Compound & Space group & Functional & Result \\
\hline
PtSn2 & Pnnm & r²SCAN & stiffness coefficient c$_{11}$ 127 GPa; stiffness coefficient c$_{12}$ 109 GPa; stiffness coefficient c$_{13}$ 77.8 GPa; stiffness coefficient c$_{22}$ 151 GPa; stiffness coefficient c$_{23}$ 75.5 GPa; stiffness coefficient c$_{33}$ 77.6 GPa \\
orthorhombic Ca$_{2}$PdZn$_{2}$ & Immm & r²SCAN & stiffness coefficient c$_{11}$ 104 GPa; stiffness coefficient c$_{12}$ 68.5 GPa; stiffness coefficient c$_{13}$ 25.5 GPa; stiffness coefficient c$_{22}$ 81.7 GPa; stiffness coefficient c$_{23}$ 21.2 GPa; stiffness coefficient c$_{33}$ 78.3 GPa \\
monoclinic AgAlO$_{6}$Si$_{2}$ & C2/c & r²SCAN & stiffness coefficient c$_{44}$ 10.4 GPa; stiffness coefficient c$_{55}$ 32.3 GPa; stiffness coefficient c$_{66}$ 37.6 GPa; stiffness coefficient c$_{15}$ 20.9 GPa; stiffness coefficient c$_{25}$ 17.2 GPa; stiffness coefficient c$_{35}$ 34.4 GPa \\
MoCrRhIr & Pmmm & r²SCAN & stiffness coefficient c$_{11}$ 436 GPa; stiffness coefficient c$_{12}$ 192 GPa; stiffness coefficient c$_{13}$ 169 GPa; stiffness coefficient c$_{22}$ 368 GPa; stiffness coefficient c$_{23}$ 187 GPa; stiffness coefficient c$_{33}$ 346 GPa \\
purple plague (AuAl2) & Fm-3m & r²SCAN & stiffness coefficient c$_{11}$ 161 GPa; stiffness coefficient c$_{12}$ 98.4 GPa; stiffness coefficient c$_{44}$ 52.5 GPa \\
Nb2VMo5 & I4/mmm & r²SCAN & stiffness coefficient c$_{11}$ 432 GPa; stiffness coefficient c$_{12}$ 145 GPa; stiffness coefficient c$_{13}$ 145 GPa; stiffness coefficient c$_{33}$ 429 GPa; stiffness coefficient c$_{44}$ 74.1 GPa; stiffness coefficient c$_{66}$ 74.7 GPa \\
Ba2La2Ge4O13 & C2/c & r²SCAN & stiffness coefficient c$_{44}$ 48.8 GPa; stiffness coefficient c$_{55}$ 31.5 GPa; stiffness coefficient c$_{66}$ 39.2 GPa; stiffness coefficient c$_{15}$ -13.3 GPa; stiffness coefficient c$_{25}$ 0.6 GPa; stiffness coefficient c$_{35}$ -4.1 GPa \\
triclinic Ir$_{3}$La$_{5}$MgO$_{16}$ & P$\bar{1}$ & r²SCAN & stiffness coefficient c$_{11}$ 240 GPa; stiffness coefficient c$_{12}$ 116 GPa; stiffness coefficient c$_{13}$ 112 GPa; stiffness coefficient c$_{22}$ 241 GPa; stiffness coefficient c$_{23}$ 111 GPa; stiffness coefficient c$_{33}$ 217 GPa \\
HfVGa & Imma & r²SCAN & stiffness coefficient c$_{44}$ 91.3 GPa; stiffness coefficient c$_{55}$ 104 GPa; stiffness coefficient c$_{66}$ 82.6 GPa \\
triclinic pentavanadium octasulfide & P$\bar{1}$ & r²SCAN & stiffness coefficient c$_{44}$ 48.1 GPa; stiffness coefficient c$_{55}$ 48.4 GPa; stiffness coefficient c$_{66}$ 47.0 GPa; stiffness coefficient c$_{14}$ -0.6 GPa; stiffness coefficient c$_{15}$ 6.7 GPa; stiffness coefficient c$_{16}$ -0.6 GPa \\
Ba2TiO4 & P21/c & r²SCAN & stiffness coefficient c$_{11}$ 105 GPa; stiffness coefficient c$_{12}$ 44.4 GPa; stiffness coefficient c$_{13}$ 47.3 GPa; stiffness coefficient c$_{22}$ 140 GPa; stiffness coefficient c$_{23}$ 45.3 GPa; stiffness coefficient c$_{33}$ 113 GPa \\
Ni4MnMg & #216 & r²SCAN & stiffness coefficient c$_{11}$ 233 GPa; stiffness coefficient c$_{12}$ 110 GPa; stiffness coefficient c$_{44}$ 89.9 GPa \\
BaNi2Al & Pmmn & r²SCAN & stiffness coefficient c$_{11}$ 127 GPa; stiffness coefficient c$_{12}$ 34.5 GPa; stiffness coefficient c$_{13}$ 30.7 GPa; stiffness coefficient c$_{22}$ 95.4 GPa; stiffness coefficient c$_{23}$ 41.9 GPa; stiffness coefficient c$_{33}$ 77.4 GPa \\
tetragonal Pd$_{5}$TiZn$_{4}$ & P4/mmm & r²SCAN & stiffness coefficient c$_{11}$ 247 GPa; stiffness coefficient c$_{12}$ 97.5 GPa; stiffness coefficient c$_{13}$ 145 GPa; stiffness coefficient c$_{33}$ 194 GPa; stiffness coefficient c$_{44}$ 86.9 GPa; stiffness coefficient c$_{66}$ 54.6 GPa \\
monoclinic vaterite (calcium carbonate) & C2/c & r²SCAN & stiffness coefficient c$_{11}$ 87.0 GPa; stiffness coefficient c$_{12}$ 47.0 GPa; stiffness coefficient c$_{13}$ 60.8 GPa; stiffness coefficient c$_{22}$ 91.6 GPa; stiffness coefficient c$_{23}$ 64.6 GPa; stiffness coefficient c$_{33}$ 168 GPa \\
triclinic KMgH$_{9}$C$_{2}$O$_{10}$ & P$\bar{1}$ & r²SCAN & stiffness coefficient c$_{11}$ 57.8 GPa; stiffness coefficient c$_{12}$ 31.3 GPa; stiffness coefficient c$_{13}$ 25.5 GPa; stiffness coefficient c$_{22}$ 90.1 GPa; stiffness coefficient c$_{23}$ 39.0 GPa; stiffness coefficient c$_{33}$ 53.2 GPa \\